| formula | space group | functional | result |
|---|---|---|---|
| BaPuTiO6 | P-31c | r2SCAN | formation energy -3.05 eV/atom |
| Na2MnH9 | P-62m | r2SCAN with spin–orbit coupling | valence spin splitting 0.00 meV; conduction spin splitting 0.00 meV |
| BaAlSn3 | Cmcm | r2SCAN | states at Fermi level with spin-orbit coupling 0.35 per eV per atom |
| ScCu3Ga2 | P63/mmc | r2SCAN | volume 14.4 Å³/atom |
| CaLaCu10 | Pmmm | r2SCAN | permittivity at 633 nm (ε1) -8.3; permittivity at 633 nm (ε2) 9.6 |
| HfZrMnRu | P4mm | r2SCAN | nearest neighbours (Hf–Ru) 2.78 Å; nearest neighbours (Zr–Ru) 2.82 Å; nearest neighbours (Hf–Mn) 2.85 Å |
| BaNi2Al2 | P4/nmm | r2SCAN | states at the Fermi level per eV per atom of its element (Ba 5d) 0.47; states at the Fermi level per eV per atom of its element (Ni 3d) 0.57; states at the Fermi level per eV per atom of its element (Al 3p) 0.43 |
| UGeCl6 | R-3 | r2SCAN+U | energy above hull 66 meV/atom; density 3.82 g/cm³ |